DFT results

crystal & space group & case & functional & remark & result \\
\hline
CrAs$_{2}$(110) surface & Cmc2$_{1}$ & 8.8 Å slab & r²SCAN & - & surface energy 0.56 J/m2 \\
BaSiSe$_{3}$ & C2/m & - & vdW-DF3-opt1 & doubtful & hole mass (harmonic mean over directions) 1.081 m_e \\
Cs$_{2}$PdH$_{4}$ & I4/mmm & - & GGA-PBEsol & - & bulk modulus 13 GPa \\
ordered YSc$_{3}$Sb$_{3.5}$As$_{0.5}$ & Imm2 & - & r²SCAN & - & volume 26.0 Å³/atom \\